First-principles data

According to r2SCAN meta-GGA, Ni₇Pt₂ (P3̄1m) has a near-Fermi-level density of states (DOS, window half-width ≈ 0.2 eV) of 1.329 states/eV per atom, a spin polarization around the Fermi energy of -77.82 % and a largest single-site spin moment (m_max) of 0.834 Bohr magnetons.
At the r2SCAN+D3(BJ) level, carbon dioxide-III (Cmce) shows a conduction-band effective mass of 0.71 mₑ.
According to r2SCAN+D3(BJ), Pt₅Se₉Te (Cm) (under uniaxial strain of -3.6% in the [001] direction) has a longest center-to-vertex distance in the Pt coordination polyhedron of 2.639 angstrom and a mean ε_trans of 1.642 %.
According to DFT (PBEsol), Nb₃Mn₂Ag (P4/mmm) has a near-Fermi-level density of states (DOS, window half-width ≈ 0.2 eV) of 0.690 states/eV per atom, a VRH shear modulus G of 73.42 GPa, a modulus of elasticity (Hill average) of 195.4 GPa, a second-order elastic constant C11 of 340.5 GPa, a second-order elastic constant C12 of 125.9 GPa and a second-order elastic constant C13 of 135.7 GPa.
According to SOGGA11-X, CaPb₂Hf₃O₉ (Cmmm) has a calculated electronic band gap of 6.25 eV.
According to rSCAN, simple cubic bismuth has a near-Fermi-level density of states (DOS, window half-width ≈ 0.2 eV) of 0.526 states/eV per atom and an average Fermi velocity of 17.68 10⁵ m/s.
At the LMBJ level, CaMg5As4 (P-3m1) (remark: doubtful: the k-points may have missed a band edge, or a crossing of bands) shows a conduction-band effective mass of 0.45 mₑ.
At the r2SCAN meta-GGA level, Cd₄SSe₂Te (I4̄2m) shows a cell volume per atom of 29.5 Å³ per atom.
At the MACE-MPA-0 (machine-learned potential) level, Ca₂CdPt₄Ge₃ (P4̄m2) shows a B_0 of 87 GPa.
At the r2SCAN meta-GGA level, YInAl₂N₄ (C2/m) shows a VRH shear modulus G of 122.5 GPa, a modulus of elasticity (Hill average) of 307.2 GPa, a polycrystalline Poisson's ratio ν (Hill average) of 0.254, a v_L (polycrystal) of 7.889 km/s and a polycrystalline shear wave velocity of 4.530 km/s.
At the TM level, In₆S₂Se₂Te₅ (C2/m) (using the Sb₆S₂Se₂Te₅ cell parameters) shows a near-Fermi-level density of states (DOS, window half-width ≈ 0.4 eV) of 0.259 states/eV per atom.
At the HSE06 hybrid DFT level, Hf₂BAs (Cmcm) shows a near-Fermi-level density of states (DOS, window half-width ≈ 0.2 eV) of 0.257 states/eV per atom.
At the HSE06 hybrid DFT level, Ti₂MoPd (P4/mmm) shows a near-Fermi-level density of states (DOS, window half-width ≈ 0.2 eV) of 0.494 states/eV per atom and an average Fermi velocity of 4.616 10⁵ m/s.
At the DFT (PBEsol) level, Sn₄HgSeTe₄ (I4mm) shows a cell volume per atom of 29.4 Å³ per atom.
At the DFT (PBEsol) level, NaBrF₆ (R3̄m) (remark: doubtful) shows a conduction-band effective mass of 1.83 mₑ.
At the DFT-LDA level, C₆H₁₀Te₆ (C2) (pressure: 6 GPa) shows a calculated electronic band gap of 0.00 eV.
At the evGW0@r2SCAN level, antiperovskite Sr₃GeO (Pnma) (under uniaxial strain of +1.2% in the [010] direction) (remark: doubtful: the k-mesh, or the interpolation on it, may be too coarse) shows a calculated smallest direct gap of 0.783 eV.
At the HLE17 level, Pt₅Ag (P4/mmm) (-0.8% biaxial strain parallel to (100)) shows a near-Fermi-level density of states (DOS, window half-width ≈ 0.2 eV) of 1.400 states/eV per atom.
At the r2SCAN+D3(BJ) level, C₅FeO₅ (C2/c) (pressure: 1 GPa) shows a calculated smallest direct gap of 3.843 eV.
At the DFT (PBEsol) level, HfZrCSi (R3m) (on the lattice of HfTaCSi) shows a calculated electronic band gap of 0.00 eV.
At the r2SCAN meta-GGA level, CoIr₄Zn (P4/mmm) shows a near-Fermi-level density of states (DOS, window half-width ≈ 0.2 eV) of 0.900 states/eV per atom, a spin polarization around the Fermi energy of -0.23 %, a largest single-site spin moment (m_max) of 1.890 Bohr magnetons and an orbital magnetic moment of the most magnetic element of 0.091 Bohr magnetons.
At the PET-MAD-S 1.6 (machine-learned potential) level, NaIF6 (R-3m) shows a ΔE_f of -1.85 eV atom⁻¹.
At the vdW-DF3-opt1 level, Ta₂Au₃ (I4/mmm) (under uniaxial strain of -1% in the [100] direction) shows a near-Fermi-level density of states (DOS, window half-width ≈ 0.2 eV) of 0.602 states/eV per atom.
At the RPA@PBEsol level, MnFe₃ (P4/mmm) (remark: doubtful: it includes the strain energy of another functional's geometry) shows an energy relative to the ordered Fm3̄m structure of -43.65 meV atom⁻¹.